Computed values

Q: What does HSE06-D3(BJ)//r2SCAN+rVV10 give for the etch reaction CoCl2(s) + CO(g) → CoCl2(CO)(g) of bulk CoCl2 (R-3m) (remark: only r2SCAN+rVV10 has a lab check's verdict; another spin state is close in energy)?
A: The overall reaction energy per atom removed is 2.28 eV.

Q: What does r2SCAN give for a Ga atom (bonded to 5 O; 2.85 Å from the defect) at an O vacancy holding two H (charge +2; as one H on metal and a hydroxyl; the missing O was bonded to 1 In, 1 Ga and 2 Zn; nearest metals Ga at 1.9 Å, Zn at 2.1 Å, Zn at 2.5 Å, In at 2.6 Å and Ga at 3.5 Å) in amorphous InGaZnO4 cooled from the melt at 3 K/ps (remark: not checked against measurements; a learned potential made the glass; includes a lasting rearrangement of the glass; without the cell's charged background, about 0.2 eV higher per unit of positive charge; with the core hole its sign may differ)?
A: The initial-state Ga 1s binding-energy shift (relative to its element's mean in the defect-free film) is -0.16 eV and the initial-state Ga 1s binding-energy shift (relative to the same atom without the defect) is 0.45 eV.

Q: What does HSE06-D3(BJ)//r2SCAN+rVV10 give for an inhibitor layer of bis(dimethylamino)dimethylsilane (bound by SiMe2(NMe2)2 + H* → SiC4H12N* + C2H7N) on amorphous HfO2 with 6.7×10¹⁴ OH/cm² (supercell area of 1.19 nm²) (remark: r2SCAN+rVV10 missed its lab check on layers' densities and losses; one patch of a glass that a learned potential made; sensitive to the site; the full layer is bonded otherwise than a lone molecule)?
A: The reaction energy per added molecule (from 0.8 to 1.7 per nm²) is -1.41 eV and the reaction energy per added molecule (from 1.7 to 2.5 per nm²) is -0.76 eV.

Q: What does PBEsol + non-self-consistent spin-orbit coupling on rescaled r2SCAN geometries give for a free-standing (100) slab, 0.63 nm thick, of W (Im-3m) (4 atomic layers thick, [001] transport direction, T = 300 K) (remark: not checked against measurements; functionals differ widely on its moments)?
A: The ballistic conductance per width is 7.76 G₀/nm, the ballistic conductance per cross-sectional area is 0.952 ×10¹⁵ S/m², the ratio to the bulk's ballistic conductance per area is 1.07 and the ratio to the bulk's conductivity (at the same constant relaxation time) is 0.437.

Q: What does ωB97M-V//ωB97X-D3(BJ) give for the breakup of the free negative ion SiF3⁻ into SiF2⁻ and F fragments (remark: not checked against measurements)?
A: The dissociation energy at 0 K is 6.62 eV.

Task: estimate the HSE06 ΔSCF on r2SCAN+rVV10 geometries result for an I atom (bonded to Hf; one of 2 alike) of intact adsorbed HfI4 on bare Si(100) p(2×2) surface with tilted dimers (surface concentration Γ = 0.85 nm⁻²) (remark: not checked against measurements).
Answer: core-level I 3d5/2 binding-energy shift (relative to I bonded to Hf in gaseous HfI4) -2.36 eV

Q: What does optB88-vdW//rev-vdW-DF2 give for SiCl4 adsorbed at the Ni-terminated (100) face of δ-Ni2Si, with axes b < a < c (remark: the same calculation in rev-vdW-DF2 missed its lab check on binding energies)?
A: The harmonic free energy of adsorption at 10 Pa (200 °C) is 0.24 eV, the harmonic free energy of adsorption at 10 Pa (300 °C) is 0.49 eV and the harmonic free energy of adsorption at 10 Pa (400 °C) is 0.72 eV.

Task: estimate the HSE06 (partly with r2SCAN force constants) + T-matrix and Boltzmann transport result for Fe_i in diamond (C) (-1 charge state with 1 unpaired e⁻, excluding scattering by free carriers) (remark: the same calculation in r2SCAN missed its lab check on dopants that give free carriers; leaves out scattering by the defect's spin or reorientation; rough, as it's largely extrapolated to long waves; rough, as its spin state depends on the k-points).
Answer: lattice thermal conductivity at 300 K (1e21 defects/cm³) 72.9 W/(m K)

Task: estimate the r2SCAN+rVV10 result for H2 adsorbed on a full inhibitor layer of benzotriazole (bound by benzotriazole + OH* → C6H4N3* + H2O; 2.1 per nm²) on amorphous SiO2 with 4.1 OH per nm² (1.45 nm² cell) (remark: one patch of a glass that a learned potential made; the slab has a lower form).
Answer: change in the cell's dipole moment on adsorption (positive if its positive end points outward) -0.05 e Å, zero-point correction to the adsorption energy 0.04 eV and harmonic entropy of adsorption (250 °C, 1 bar) -59 J/(mol K)

Task: estimate the HSE06 on r2SCAN geometries result for 4H-SiC (P63mc) at a substitutional As doping level of 7.6×10²⁰/cm³ (1.56% of C lattice sites) (periodically repeated neutral dopants, h site coordinated by 4 Si, r2SCAN lattice constants of the pristine host, site symmetry 3m, no SOC) (remark: not checked against measurements; another form is close in energy, and other methods may prefer it).
Answer: Fermi level above the conduction band edge (undoped host with as many electrons in jellium) 0.291 eV

Q: What does PBEsol + defect scattering theory give for MoAl5 (R-3c) (remark: not checked against measurements; this defect holds the excess only above a site fraction of about 8e-06 at 400 °C)?
A: The residual resistivity per at.% of excess Mo (dilute limit, with Mo on Al's site as the compensating defect, at the 12c Al site) is 52.9 μΩ cm.

Q: What does transition-state theory on r2SCAN+rVV10 give for the reaction Ru(C6H6)(chd) → Ru(chd)* + C6H6* (Ru(C6H6)(chd) = (benzene)(1,3-cyclohexadiene)ruthenium) at a full inhibitor layer of bis(dimethylamino)dimethylsilane (bound by SiMe2(NMe2)2 → SiC4H12N* + C2H6N*; 1.1 per nm²), less one molecule per cell, on bare TiN(100) slab (cell footprint 1.78 nm², gas pressure set to 10 Pa) (remark: not checked against measurements; a by-product's leaving isn't counted; from a constrained structure, not a true saddle; with estimated vibrations)?
A: The log10 of the net rate per site in s⁻¹, ignoring competing reactions (150 °C) is 3.2, the log10 of the net rate per site in s⁻¹, ignoring competing reactions (250 °C) is 2.4 and the log10 of the net rate per site in s⁻¹, ignoring competing reactions (350 °C) is 1.6.

Task: estimate the harmonic transition-state theory on r2SCAN+rVV10//rev-vdW-DF2 result for the reaction CHOH* → COH* + H* on Al-terminated γ-TiAl(110) (remark: the same calculation in rev-vdW-DF2 missed its lab check on barriers; the slab's lower magnetic state isn't used).
Answer: log10 of the forward rate constant in s⁻¹ (200 °C) 11.1, log10 of the forward rate constant in s⁻¹ (300 °C) 11.5, log10 of the forward rate constant in s⁻¹ (400 °C) 11.7 and log10 of the backward rate constant in s⁻¹ (300 °C, per site at unit coverages) 5.3

Q: What does optB88-vdW//rev-vdW-DF2 give for H adatom on Rh(111) precovered with 7.9 CO per nm² (A = 1.01 nm²) (remark: the same calculation in rev-vdW-DF2 missed its lab check on clean surfaces)?
A: The formation energy (against H2(g)) is -0.30 eV and the change in adsorption energy from the clean surface (positive if weaker) is 0.16 eV.

Q: What does r2SCAN give for a Ga atom (neighbours O at 1.80, 1.84 and 1.91 Å; H at 1.65 Å; nearest metal Zn at 3.15 Å; 1.65 Å from the defect) at an O vacancy holding one H (charge -1; as H on metal; the missing O was bonded to 2 In, 1 Ga and 1 Zn; nearest metals Ga at 2.0 Å, In at 2.2 Å, In at 2.2 Å, Zn at 2.3 Å and In at 3.4 Å) in amorphous In-Ga-Zn oxide (In:Ga:Zn = 5:1:3) (remark: such values missed their lab check; a learned potential made the glass; it may ionize in a larger cell; metals trap two of the electrons, and in HSE06 such forms are almost never as stable as charge +1)?
A: The quadrupole coupling C_Q of ⁷¹Ga is -20.3 MHz and the field-gradient asymmetry η is 0.08.

Q: What does r2SCAN give for H trapped at a vacancy of Al in Al3Sc (Pm-3m) (remark: not checked against measurements)?
A: The log10 of the vacancies per host atom needed to trap half of the H (100 °C) is -9.3, the log10 of the vacancies per host atom needed to trap half of the H (400 °C) is -5.3 and the log10 of the vacancies per host atom needed to trap half of the H (800 °C) is -3.5.